B19 MoIr in Pmma, no. 51 by LDA (remark: without LO-TO splitting) => highest-frequency Γ mode without LO–TO splitting 231 1/cm
ordered BeSn₀.₅Si₀.₅As₂ in I4̄, no. 82 by PET-OMat-S (machine-learned potential) (remark: without LO-TO splitting) => highest-frequency Γ mode without LO–TO splitting 548 1/cm
LaMo₂Si₂C in P4/mmm, no. 123 by PET-OMAD-S (machine-learned potential) (remark: without LO-TO splitting) => highest-frequency Γ mode without LO–TO splitting 582 1/cm
SrPt6B2 in P6/mmm by SevenNet-0 (machine-learned potential) (remark: without LO-TO splitting) => highest-frequency Γ mode without LO–TO splitting 541 1/cm